Simulation summary

yttrium copper arsenide YCuAs (space group P6₃/mmc) | DFT (LDA) | density of states within about 0.2 eV of the Fermi level 0.579 states/eV per atom
Ta-Pt compound TaPt₂ (space group Immm) | PBEsol+SOC | density of states within about 0.2 eV of the Fermi level 0.536 states/eV per atom | mean Fermi velocity 5.724 10⁵ m/s
ZrNi2In3 (space group P6/mmm) | DFT-r2SCAN | density of states within about 0.2 eV of the Fermi level 0.500 states/eV per atom | Drude plasma energy (mean over directions) 4.077 eV | Drude plasma energy (in the basal plane) 4.110 eV | Drude plasma energy (along c) 4.011 eV | resistivity times mean free path, ρλ (mean over directions) 15.23 10⁻¹⁶ Ω m² | resistivity times mean free path, ρλ (in the basal plane) 14.44 10⁻¹⁶ Ω m²
V-Al compound VAl (space group Pmma) | DFT-r2SCAN | density of states within about 0.2 eV of the Fermi level 0.824 states/eV per atom | mean Fermi velocity 2.475 10⁵ m/s | energy relative to the Cmmm structure 27.56 meV/atom
Sr4ZnTl (space group P4/mmm) | DFT (LDA) | density of states within about 0.2 eV of the Fermi level 0.815 states/eV per atom
W-Ni-Cu compound WNi₃Cu₂ (space group P4/mmm), on the lattice of WNi3Zn2 | DFT-HSE06 | density of states within about 0.2 eV of the Fermi level 0.486 states/eV per atom
Sc2TeSe (space group P-6m2), +1.5% uniaxial strain along [0001] | DFT-PBEsol | density of states within about 0.2 eV of the Fermi level 0.753 states/eV per atom | mean Fermi velocity 3.008 10⁵ m/s | Drude plasma energy (mean over directions) 3.063 eV | Drude plasma energy (in the basal plane) 2.943 eV | Drude plasma energy (along c) 3.290 eV | resistivity times mean free path, ρλ (mean over directions) 19.02 10⁻¹⁶ Ω m²
BaNi2As2 (space group P-3m1) | r2SCAN+SOC | density of states within about 0.2 eV of the Fermi level 0.581 states/eV per atom
cobalt nickel germanide Co₂NiGe₂ (space group R3m), at 12 GPa | DFT-r2SCAN | density of states within about 0.2 eV of the Fermi level 0.463 states/eV per atom
W-Ir-Cu-Al compound W₂IrCuAl₂ (space group F222) | vdW-DF-cx | density of states within about 0.2 eV of the Fermi level 0.394 states/eV per atom
Nb-Fe compound NbFe₄ (space group I4/mmm) | rVV10 | density of states within about 0.2 eV of the Fermi level 0.737 states/eV per atom | spin polarisation near the Fermi level 22.53 % | largest spin moment on one atom 2.470 μB
W2NbIr (space group P42/mmc) | WC | density of states within about 0.2 eV of the Fermi level 1.139 states/eV per atom
W-Ru-Ni compound WRuNi₂ (space group I4/mmm) | DFT-PBEsol | density of states within about 0.2 eV of the Fermi level 1.087 states/eV per atom | mean Fermi velocity 2.461 10⁵ m/s | shear modulus (Hill average) 124.5 GPa | Young's modulus (Hill average) 326.9 GPa | elastic constant C11 407.8 GPa | elastic constant C12 273.1 GPa
CaIrRuGe2 (space group I-4m2), on the lattice of CaCoRuGe2 | DFT-HSE06 | density of states within about 0.2 eV of the Fermi level 0.373 states/eV per atom
VSn₂S₅Se (space group P3m1) | rVV10+SOC | density of states within about 0.2 eV of the Fermi level 0.300 states/eV per atom | largest spin moment on one atom 1.222 μB | largest orbital moment on one atom, in size 0.021 μB
LaRu₂GeP (space group I4mm) | vdW-DF-C09 | density of states within about 0.2 eV of the Fermi level 0.450 states/eV per atom
Nb-Pt compound NbPt₂ (space group Immm), +3% uniaxial strain along [010] | r2SCAN+SOC | density of states within about 0.2 eV of the Fermi level 0.526 states/eV per atom | mean Fermi velocity 6.276 10⁵ m/s | energy relative to the unstrained cell 9.635 meV/atom | uniaxial stress, positive in tension 6.514 GPa
Zr-Zn compound Zr₅Zn (space group P6̄2m), +1.5% shear strain between [1-100] and [11-20] | HISS | density of states within about 0.2 eV of the Fermi level 0.495 states/eV per atom | energy relative to the unstrained cell 0.905 meV/atom | shear stress 0.851 GPa
zirconium titanium telluride ZrTi₂Te₆ (space group P3̄1m) | optB88-vdW | density of states within about 0.2 eV of the Fermi level 0.487 states/eV per atom
Sc-Ir-Rh-Ga compound Sc₃IrRh₂Ga₃ (space group P6̄2m) | DFT-PBEsol (remark: doubtful) | density of states within about 0.2 eV of the Fermi level 0.609 states/eV per atom
InPd2Ga (space group Cmcm) | DFT-HSE06 | density of states within about 0.2 eV of the Fermi level 0.241 states/eV per atom
HfSeTe (space group P3m1), at 1.5 GPa | DFT (LDA) | density of states within about 0.2 eV of the Fermi level 0.278 states/eV per atom
Pd-Ni compound Pd₄Ni (space group I4/mmm), -2% uniaxial strain along [110] | DFT (LDA) | density of states within about 0.2 eV of the Fermi level 1.793 states/eV per atom | spin polarisation near the Fermi level -36.05 % | largest spin moment on one atom 0.813 μB
Zr₂CSn (space group R3̄m), on the lattice of Ti2CSn | DFT-PBEsol | density of states within about 0.2 eV of the Fermi level 0.365 states/eV per atom | mean Fermi velocity 5.299 10⁵ m/s | Drude plasma energy (mean over directions) 4.956 eV | Drude plasma energy (in the basal plane) 5.273 eV | Drude plasma energy (along c) 4.252 eV | resistivity times mean free path, ρλ (mean over directions) 13.69 10⁻¹⁶ Ω m²